DFT results

ωB97M-V//ωB97X-D3(BJ) gives gaseous Ru(CO)3(PH3)⁺ (cation of: tricarbonyl(phosphine)ruthenium) a ground-state spin multiplicity of 2.
ωB97M-V//ωB97X-D3(BJ) predicts that gaseous Mo(CO)2(PH3)⁺ (cation of: dicarbonyl(phosphine)molybdenum) (remark: a ground state's spin is unsure) has a ground-state spin multiplicity of 2.